First-principles data

The etch step (*O)3SiH + HF(g) + H2O(g) → (*O)3SiF + H2(g) + H2O(g) (HF replacing H, with H2O as the proton's relay) on α-cristobalite SiO2(101) with 4.9 Si-H per nm² (1.63 nm² cell) was studied in rev-vdW-DF2//r²SCAN+rVV10 (remark: not checked against measurements), where its combined adsorption energy E_ads of both molecules in the pre-reaction complex (negative if favourable) equals -0.76 eV, its reaction energy from separated reactants to separated products equals -1.37 eV, its energy of reaction from infinitely separated reactants to surface-bound products prior to desorption equals -1.59 eV and its ΔE for desorbing both volatile reaction products equals 0.22 eV.